Simulation summary

We ran r2SCAN+rVV10 on InGa4As4P (R3m) and found that its atomic volume is 23.1 A^3/atom.
When the cubic HoTl(110)/cubic InSb(110) interface is calculated with r2SCAN+rVV10 with HSE06 band edges (remark: this method failed a lab check: a barrier's change between two metals on one substrate; 4f levels left out), the Schottky barrier to the conduction band is -0.362 eV and the Schottky barrier to the valence band is 0.450 eV.
When rhombohedral NaRhO2(0001) deposited on rhombohedral RhF3(01-12) is calculated with r2SCAN+rVV10, the work of separation is 1.71 J/m², the smallest cross-interface atomic separation is 2.14 angstrom and the interface dipole is -5.78 eV.
When orthorhombic BaSiO3(001) deposited on tetragonal BaTe3(100) is calculated with r2SCAN+rVV10, the work of separation is 0.254 J/m², the smallest cross-interface atomic separation is 2.67 angstrom and the interface dipole is -0.739 eV.